First-principles data

the reaction 1/2 [RhCl(CO)2]2(g) + 1/12 B2H6(g) → Rh(s) + 1/6 BCl3(g) + 2 CO(g) + 1/2 HCl(g) was studied in ωB97M(2) with measured sublimation enthalpies (remark: the same calculation in ωB97M-V missed its lab check), where its ΔHr at 298 K equals 0.92 eV.
Within binary-encounter-Bethe (BEB) theory on Hartree-Fock orbitals with an ωB97M-V threshold, gaseous Sn(OtBu)2 (name: bis(tert-butoxo)tin) (remark: this method missed its lab check) is found to have a σ_max (total electron-impact ionization) of 27.5 Å².
the gas-phase dissociative ionization e⁻ + TiEt4 → TiEt3 + C2H5⁺ + 2 e⁻ was studied in ωB97M-V//ωB97X-D3(BJ) (remark: not checked against measurements), where its thermochemical threshold Eth(0 K) equals 10.49 eV.
Ta_{i} diffusion in IrO2 in P42/mnm, No. 136 was studied in PBEsol on r2SCAN geometries (remark: not checked against measurements; a structure wasn't relaxed in its final electronic state), where its Em along [001] equals 0.88 eV, its 3D migration barrier equals 1.13 eV and its transition-state solution energy of Ta, highest saddle, vs. elemental bulk Ta equals 1.32 eV.
An O atom (bonded to 1 H at 0.97 Å and 2 In at 2.10 to 2.15 Å; bonded to the added H; 1.1 Å into the amorphous In3GaZn2O8 from the interface) at an O vacancy with added 2 H (charge +4; 2.3 Å into the amorphous In3GaZn2O8 from the interface) in a stack of amorphous In3GaZn2O8 with an amorphous Al2O3 overlayer was studied in r2SCAN ΔSCF on HSE06 geometries (remark: atoms' shifts narrowly missed their lab check; one small model of the interface; includes a wider rearrangement of the stack; an unsure alignment; the passivant doesn't stay bonded at the defect; the defect has rebonded away from its first site), where its XPS binding-energy shift of O 1s from the same atom's defect-free value equals 2.83 eV.
interstitial Si near the interface of HfO2/SiO2 on Si(001) (2.2 Å into the amorphous SiO2 from interface 2, the first interface of SiO2 with HfO2, bonded to 4 O at charge +2, bonded to 2 O at charge 0, Fermi level at the VBM of Si, against Si) was studied in HSE06 hybrid DFT (remark: one site in one model; includes a wider rearrangement of the stack; the defect moves or rebonds away from this site; not converged with the cell's size; its depth differs with its charge; not checked against measurements), where its formation energy for a defect charge of +2 equals 0.53 eV.
Within r2SCAN meta-GGA, 2H-CdSe (P6₃mc) with Ga substituting for 2.78% of the Cd, 4.9×10²⁰ cm⁻³ (ordered doping with neutral centers, lattice parameters constrained to undoped r2SCAN+rVV10 values, excluding spin-orbit coupling) (remark: the same calculation in HSE06 missed its lab check) is found to have a calculated shift in bandgap energy from the undoped to the doped crystal (host-like band edges) of -0.083 eV.
Ge_{i} diffusion in cuprite (Cu2O) (path: the lowest for long-range travel, charge +2) was studied in r2SCAN meta-GGA (remark: not checked against measurements), where its diffusion barrier equals 0.28 eV.